Computed values

copper germanium sulfide (100) in No. 36, thickness t = 11.0 Å
functional: HISS
remark: doubtful: it includes the strain energy of another functional's geometry
surface energy: 0.23 J/m²

MnO<sub>5</sub>Se<sub>2</sub> (001) in No. 15, thickness t = 7.6 Å
functional: MACE-MPA-0 (machine-learned potential)
surface energy: 0.18 J/m²

Ba2CN2I2 in C2/m, (010) surface, 4.7 Å film
functional: hybrid DFT (HSE06)
surface energy: 0.20 J/m²

Ca2PtPd in Fm-3m, (110) surface, 4.9 Å film
functional: DFT (PBEsol)
surface energy: 0.80 J/m²